Computed values

crystal & space group & method & DOS at E$_F$ [per eV per atom] \\
\hline
GaPd$_{14}$Ge & Amm2 & r²SCAN & 1.04 \\
Ni$_4$Fe & Immm & r²SCAN & 0.93 \\